First-principles data

When Ba3SiS5 (space group Pnma, no. 62) is calculated with HSE, the calculated least direct gap is 3.82 eV and the calculated band gap with spin-orbit coupling is 3.80 eV.
We ran r²SCAN on Yb5Ru19P12 (space group P-62m, no. 189) and found that its volume is 14.7 Å³/atom.